Task: estimate the hybrid DFT (HSE06) result for hexagonal TaNb4N5 (space group P-6m2).
Answer: E_form -1.3 eV per atom